First-principles data

1. Ca5Pd6Ge6 (Im-3m, #229): r2SCAN formation energy from the elements -0.82 eV atom⁻¹
2. BaAu2SnS4 (C2221, #20): r2SCAN+rVV10 volumetric mass density 6.40 g cm⁻³, energy above the convex hull of competing phases -11 meV/atom, crystal binding energy relative to isolated atoms 4.09 eV atom⁻¹; vs experiment: density = 6.34 g/cm³ (orthorhombic, calculated from lattice parameters)
3. Ba3Sn2 (R-3, #148): r2SCAN formation energy from the elements -0.73 eV atom⁻¹
4. (010)-oriented ScZr2N2 surface (Immm, #71): r2SCAN work function φ 3.07 eV
5. zinc nitrate (Pa-3, #205): HSE06 calculated energy gap 5.52 eV
6. (10-10)-oriented C14 zirconium dialuminide surface (P63/mmc, #194): r2SCAN (remark: on (10−10), with the saddle 0.03 eV below the gas) r2SCAN activation energy for H2 dissociation from the gas phase 0 eV
7. WGe2 (I4/mmm): r2SCAN bulk modulus 191 GPa
8. Sr8Pd23MoO32 (I-4m2, #119): r2SCAN formation energy from the elements -1.33 eV atom⁻¹
9. Zr5RuSb3 (P63/mcm): r2SCAN volume 21.3 Å^3/atom
10. (11-26)-oriented ThSc2Fe9 surface (R-3m, #166): r2SCAN specific surface energy 2.01 J/m²
11. Cu2Al2Te3Se (C2, #5): the study of doping limits (r2SCAN, against HSE06's band edges) n-type Fermi-level limit below EC 1.11 eV, lowest Fermi level attainable by p-type doping, referenced to the VBM -0.21 eV, lower of the n-type and p-type doping limits -0.21 eV
12. Rb3GeS3 (C2/m, #12), neutral V_S center, S-rich conditions: r2SCAN formation energy 2.45 eV
13. barium metatantalate (Pbam, #55): HSE06 with spin-orbit coupling where it matters, at 300 K n-type DOS effective mass md* at the HSE06 level 2.12 m_0
14. orthorhombic indium molybdate: HSE06 net magnetization 0.00 μB per atom
15. CdInPSe (R3m): an optimally tuned hybrid (PBE-based) optimally tuned short-range exact-exchange fraction 23.5 %, position variance ⟨r²⟩ − ⟨r⟩² of the tuning Wannier function 3.59 Å²
16. LiPrO2 (P21/c, #14): HSE06 (remark: 4f levels left out) calculated energy gap 4.96 eV